Computed values

* amorphous MoO3 surface bearing 4.1 OH groups per square nanometer, a model of the native oxide on Mo metal, MoO2Cl2 adsorbed on a full inhibitor layer of 3-hexyne (bound by hexyne + H* → C6H11*; 2.7 per nm²), supercell area of 1.46 nm²: r2SCAN+rVV10 (remark: not checked against measurements; one patch of a glass that a learned potential made) molecular adsorption energy (negative if bound) -0.73 eV
* atomic C adsorbed on Si-terminated C54-TiSi2(111): rev-vdW-DF2 (remark: the surface itself rearranges) net Bader charge on the adsorbate -2.50 e, work function change on adsorption (one adsorbate per 1.36 nm²) 0.02 eV, highest harmonic wavenumber of the adsorbate 726 cm-1
* loss of one N atom from adsorbed CH3C(CH2)(CH3)N to the W(110) surface, leaving CH3C(CH2)CH3* and N*: optB88-vdW//rev-vdW-DF2 (remark: the same calculation in rev-vdW-DF2 missed its lab check) activation barrier from the adsorbed reactant 0.72 eV
* reaction AlCpI* → Al(Cp)* + I* on Al/Ni-terminated NiAl(110): RPBE//rev-vdW-DF2 (remark: this method puts whole depositions too far uphill) reaction energy (each species adsorbed separately) -0.61 eV